Computed values

formula	case	method	remark	result
the reaction HI* → H* + I* on Si-terminated tetragonal MoSi2(112) precovered with 14.5 O per nm²	1.24 nm² cell	rev-vdW-DF2	the layer has a lower arrangement that the search missed; the surface itself rearranges; may include a further rebuilding of the surface	length of the breaking I-H bond in the transition state 1.71 angstrom; magnitude of the TS imaginary frequency with the slab atoms held fixed 287 cm-1; q_Bader(ads) at the TS 0.07 e; ΔZPE‡ (forward) -0.06 eV
surface reaction HI* + O* → OH* + I* on the Mo(110) surface	-	rev-vdW-DF2	-	length of the breaking I-H bond in the transition state 1.75 angstrom; H–O distance in the transition state, forming bond 1.74 angstrom; magnitude of the TS imaginary frequency with the slab atoms held fixed 389 cm-1; q_Bader(ads) at the TS -1.08 e; ΔZPE‡ (forward) -0.03 eV